First-principles data

Formula	Symmetry	Theory	Birefringence	Refractive index
zircon-type TbCrO4	-	HSE06, on the structure from r²SCAN+U, of the electrons alone, at long wavelengths	0.217	2.017
BiAl(BO3)2	R-3	PBE0, of the electrons alone, at long wavelengths	0.099	1.941
zircon-type ScAsO4	I4_1/amd	r²SCAN, of the electrons alone, at long wavelengths	0.146	1.960
CdGe2O5	P-1	r²SCAN, of the electrons alone, at long wavelengths	0.061	1.975